Simulation summary

When In-site Ca in cubic indium oxide (on the 24d site with 6 O neighbours at a mean 2.19 Å) is calculated with r2SCAN with HSE06 band edges (remark: a further charge may be stable; this method missed its lab check), the only stable charge state q is -1 e.
When Ge-site Pb in rutile germanium dioxide is calculated with DFT-HSE06, the only stable charge state q is 0.00 e.
When Gd on Ga's site in beta-Ga2O3 (C2/m) (on the 4i site with 6 O neighbours at a mean 2.00 Å) is calculated with r2SCAN with HSE06 band edges, the only stable charge state q is 0.00 e.
When interstitial Na in ferroelectric LiNbO3 (R3c) is calculated with r2SCAN with HSE06 band edges (remark: a lower state may be missing; the guest may have taken a host atom's site; a further charge may be stable), the only stable charge state q is 1 e.
When Si-site Hf in 4H-silicon carbide (on the 2a site with 4 C neighbours at a mean 1.88 Å) is calculated with DD-RSH-CAM, the only stable charge state q is 0.00 e.
We ran DFT-HSE06 on Ge-site Hf in Ge1 Si3 (P-4m2) (an ordered alloy) (remark: this method missed its lab check) and found that its only stable charge state q is 0.00 e.
When Ga-site In in wurtzite gallium nitride (P63mc) is calculated with DD-RSH-CAM, the only stable charge state q is 0.00 e.
When Cd-site Co in greenockite (cadmium sulfide) is calculated with DFT-HSE06 (remark: this method missed its lab check), the only stable charge state q is 0.00 e.
When Sb-site B in tellurantimony (antimony telluride) is calculated with r2SCAN+rVV10 with HSE06 band edges (remark: a further charge may be stable; this method missed its lab check), the only stable charge state q is 0.00 e.
We ran DFT-HSE06 on P on Sb's site in AlSb (F-43m) and found that its only stable charge state q is 0.00 e.
When Sn-site Fe in romarchite (tin monoxide) is calculated with r2SCAN+rVV10 with HSE06 band edges (remark: a further charge may be stable; this method missed its lab check), the only stable charge state q is 0.00 e.
When the C interstitial in rhombohedral molybdenum disulfide is calculated with DD-RSH-CAM (remark: a lower state may be missing; a further charge may be stable; this method missed its lab check), the only stable charge state q is 0.00 e.
We ran DD-RSH-CAM on Y on In's site in In3AlAs4 (P-43m) (an ordered alloy) and found that its only stable charge state q is 0.00 e.
We ran r2SCAN with HSE06 band edges on Ge on C's site in C (Fd-3m) and found that its only stable charge state q is 0.00 e.
We ran r2SCAN+rVV10 with HSE06 band edges on In-site La in indium antimonide-I (remark: this method missed its lab check) and found that its only stable charge state q is 0.00 e.
When the Li interstitial in α-silicon nitride is calculated with r2SCAN with HSE06 band edges (remark: the carriers may be the host's own; a lower state may be missing; a further charge may be stable), the only stable charge state q is 1 e.